Calculated properties

AlHI on Al/Cu-terminated η2-CuAl(001) (axis setting b < c < a) by optB88-vdW//rev-vdW-DF2 (remark: the same calculation in rev-vdW-DF2 missed its lab check) -> formation energy (against Al(s) and HI(g)) -2.14 eV
α-Al₂O₃ [R3̄c], carbon–germanium complex (C_O–Ge_Al), minimum-energy configuration at every charge state by DD-r2SCAN (remark: not checked against measurements) -> transition level above valence band (+1/0) 3.89 eV, pressure coefficient of the transition level's height above the valence band (+1/0) 1 meV/GPa, pressure coefficient of the transition level's depth below the conduction band (+1/0) 49 meV/GPa